Simulation summary

When lanthanum orthoarsenate (I4_1/amd, No. 141) is calculated with PBEsol, the lowest q = 0 optical phonon frequency ν_opt (minus sign if imaginary) is 84.56 cm⁻¹. We ran r2SCAN+rVV10 on NiSe (R-3m) and found that its lowest q = 0 optical phonon frequency ν_opt (minus sign if imaginary) is 108.8 cm⁻¹. When FeAu5 (Cmmm, No. 65) is calculated with r2SCAN, the lowest q = 0 optical phonon frequency ν_opt (minus sign if imaginary) is 51.04 cm⁻¹. We ran AM05 on Pt2Si (I4/mmm) and found that its lowest q = 0 optical phonon frequency ν_opt (minus sign if imaginary) is 139.0 cm⁻¹. We ran PBEsol on ordered SrZr0.5Ti0.5O3 (C2/m, No. 12) (-1.6% equibiaxial strain in (001)) and found that its lowest q = 0 optical phonon frequency ν_opt (minus sign if imaginary) is 77.66 cm⁻¹, its ⟨ε∞⟩ is 5.364 and its directionally averaged long-wavelength refractive index is 2.316. We ran PBEsol on Pt2Mo-type VNi2 (+2% strain applied along the [001] axis) and found that its lowest q = 0 optical phonon frequency ν_opt (minus sign if imaginary) is 195.5 cm⁻¹. When CdSbO2F (P21/m) is calculated with SevenNet-l3i5+D3(BJ) (machine-learned potential), the lowest q = 0 optical phonon frequency ν_opt (minus sign if imaginary) is -51.70 cm⁻¹. When ordered Mg0.2Cd0.4Zn0.4S (Imm2, No. 44) (-1% equibiaxial strain in (001)) is calculated with PET-OMat-S (machine-learned potential), the lowest q = 0 optical phonon frequency ν_opt (minus sign if imaginary) is 42.82 cm⁻¹.